Computed values

RbLi2Ga2(BO3)3 [P2/c] by DFT (r2SCAN) -> strongest infrared line wavenumber 1235 cm^-1, IR intensity of the most intense mode 2830 km/mol, total integrated IR intensity 11250 km/mol, maximum polar-mode LO frequency ω_LO 1448 cm^-1
rutile germanium dioxide, electrons in the conduction band by HSE06 + SOC -> Seebeck coefficient α for a doping density of 1e+18/cm³ at 300 K -328 uV/K, Seebeck coefficient α for a doping density of 1e+19/cm³ at 300 K -148 uV/K, Seebeck coefficient α for a doping density of 1e+20/cm³ at 300 K -40 uV/K
IrGeP [Pmn21], at 600 K by DFT (r2SCAN) -> lattice thermal conductivity κ_L of an individual 100 nm crystallite along the a axis 9.2 W/(m K), intragranular κ_lat along the b axis (grain size 100 nm) 7.2 W/(m K), phonon thermal conductivity in the c direction inside one 100 nm grain 8.3 W/(m K)
Cs2Sn2O3 [Pnma] by r2SCAN+rVV10 -> mean onsite force constant of the cesium atoms 36 N/m, mean onsite force constant of the tin atoms 255 N/m, mean onsite force constant of the oxygen atoms 157 N/m
AgZn2GaTe4 [I-42m] by r2SCAN+rVV10 -> one-dimensional r.m.s. amplitude of vibration of silver atoms at 0 K 0.050 Å, one-dimensional r.m.s. amplitude of vibration of zinc atoms at 0 K 0.051 Å, one-dimensional r.m.s. amplitude of vibration of gallium atoms at 0 K 0.046 Å, one-dimensional r.m.s. amplitude of vibration of tellurium atoms at 0 K 0.040 Å
rock salt thorium monocarbide by PBEsol + SOC -> plasma energy ħω_p 3.8 eV, Fermi velocity v_F (rms) 0.37 ×10⁶ m/s, Allen–Dynes logarithmically averaged phonon energy 27 meV, coupling-weighted RMS phonon energy 32 meV, product λ⟨ω²⟩ of electron-phonon coupling strength and mean-square phonon energy 910 meV², median phonon energy weighted by α²F(ω)/ω 33 meV
AgCd2GaSe4 [Pm] by r2SCAN + SOC (remark: The undoped crystal's own electrons and holes change the coefficient by 10 μV/K or more up to 10²⁰ per cm³ at 300 K, up to 10²⁰ at 600 K and up to 10²⁰ at 900 K, and the second set's often at heavier doping and lower temperature too. Those values, of which some even have their sign reversed, hang on the gap, and on giving electrons and holes the same relaxation time. r2SCAN usually makes a gap too narrow. HSE06 gives these bands a gap of 0.02 eV) -> intrinsic carrier conc. (T = 300 K) 3e+19 cm^-3, intrinsic carrier conc. (T = 600 K) 7.3e+19 cm^-3, intrinsic carrier conc. (T = 900 K) 1.2e+20 cm^-3
c-zirconium(IV) nitride [I-43d], mobile holes (h⁺) by r2SCAN + SOC (remark: The undoped crystal's own electrons and holes change the coefficient by 10 μV/K or more up to 10¹⁸ per cm³ at 900 K, and the second set's often at heavier doping and lower temperature too. Those values hang on the gap, and on giving electrons and holes the same relaxation time. r2SCAN usually makes a gap too narrow. HSE06 gives these bands a gap of 1.53 eV) -> Seebeck coefficient α for a doping density of 1e+18/cm³ at 600 K 643 uV/K, Seebeck coefficient α for a doping density of 1e+19/cm³ at 600 K 446 uV/K, Seebeck coefficient α for a doping density of 1e+20/cm³ at 600 K 256 uV/K, Seebeck coefficient α for a doping density of 1e+21/cm³ at 600 K 99 uV/K
BaAgScSeS2 [Cmcm] by DFT (r2SCAN) -> average LO phonon energy 29 meV
Ba2MgAsP [Cmc21] by DFT (r2SCAN) -> refractive index for polarisation parallel to the a-axis 2.806, n (E ∥ b) 2.729, refractive index n_c (E ∥ c) 2.829
beta-gallium selenide [P63/mmc] by r2SCAN+rVV10 -> gravimetric heat capacity (T = 300 K) 0.317 J g⁻¹ K⁻¹
Ba2Cu2HfS5 [C2/m] by DFT (r2SCAN) -> mean onsite force constant of the barium atoms 74 N/m, mean onsite force constant of the copper atoms 67 N/m, mean onsite force constant of the hafnium atoms 130 N/m, mean onsite force constant of the sulfur atoms 115 N/m
NiAlS2 [I212121] by DFT (r2SCAN) -> average phonon frequency of the Ni atoms 143 cm^-1, average phonon frequency of the Al atoms 320 cm^-1, average phonon frequency of the S atoms 287 cm^-1
BaAl2As2 [P21/c], mobile holes (h⁺) by HSE06 + SOC -> Seebeck coefficient α for a doping density of 1e+18/cm³ at 300 K 547 uV/K, Seebeck coefficient α for a doping density of 1e+19/cm³ at 300 K 351 uV/K, Seebeck coefficient α for a doping density of 1e+20/cm³ at 300 K 167 uV/K, Seebeck coefficient α for a doping density of 1e+21/cm³ at 300 K 37 uV/K
CrMnAs [P4/nmm] by DFT (r2SCAN) -> one-dimensional r.m.s. amplitude of vibration of chromium atoms at 0 K 0.046 Å, one-dimensional r.m.s. amplitude of vibration of manganese atoms at 0 K 0.050 Å, one-dimensional r.m.s. amplitude of vibration of arsenic atoms at 0 K 0.041 Å
Rb2Nb6VCl18 [R-3] by r2SCAN+U -> one-dimensional r.m.s. amplitude of vibration of rubidium atoms at 0 K 0.059 Å, one-dimensional r.m.s. amplitude of vibration of niobium atoms at 0 K 0.035 Å, one-dimensional r.m.s. amplitude of vibration of vanadium atoms at 0 K 0.047 Å, one-dimensional r.m.s. amplitude of vibration of chlorine atoms at 0 K 0.055 Å
Ti2VO6 [Pnnm] by r2SCAN+U -> ΔE_hull 50 meV/atom, crystallographic density D_x 4.13 g/cm^3
tetragonal SrC2 [I4/mmm], holes by r2SCAN + SOC -> maximum S²σ/τ at 300 K 16 ×10¹⁰ W/(m K² s), maximum S²σ/τ at 600 K 48 ×10¹⁰ W/(m K² s), maximum S²σ/τ at 900 K 69 ×10¹⁰ W/(m K² s)
BaGa2Sb2O7 [R32] by DFT (r2SCAN) -> high-frequency relative permittivity 3.37, refr. index 1.84, birefringence Δn 0.125, sub-gap reflectivity R 0.087, electronic contribution to the polarizability 22.9 Å³ per formula unit, maximum polar-mode LO frequency ω_LO 921 cm^-1
La2SnS5 [Pbam], absolute temperature 300 K by DFT (r2SCAN) -> lattice thermal conductivity κ_L of an individual 100 nm crystallite along the a axis 1.2 W/(m K), intragranular κ_lat along the b axis (grain size 100 nm) 1.4 W/(m K), phonon thermal conductivity in the c direction inside one 100 nm grain 2.7 W/(m K)
γ-aluminum oxyhydroxide [Cmc21] by r2SCAN and r2SCAN+rVV10 -> largest linear electro-optic coefficient 2.50 pm/V, (n³r)_max 11.5 pm/V, max. EO figure of merit n³r/ε_r (ε_r parallel to the field) 1.64 pm/V
MnV4Se8 [F-43m] by r2SCAN and HSE06 (remark: signs depend on the cell's orientation) -> piezoelectric constant d14 1.5 pC/N
K2SrNb6Cl18 [R-3] by DFT (r2SCAN) -> one-dimensional r.m.s. amplitude of vibration of potassium atoms at 298 K 0.227 Å, one-dimensional r.m.s. amplitude of vibration of strontium atoms at 298 K 0.124 Å, one-dimensional r.m.s. amplitude of vibration of niobium atoms at 298 K 0.101 Å, one-dimensional r.m.s. amplitude of vibration of chlorine atoms at 298 K 0.134 Å
Hf6N [P-31m] by DFT (r2SCAN) -> pressure shift rate of the highest-frequency vibrational mode 4.5 cm-1/GPa, Grueneisen coefficient of the highest-lying vibrational mode 1.23, lowest mode Grüneisen constant from 50 cm-1 upwards 0.6, K_0 133 GPa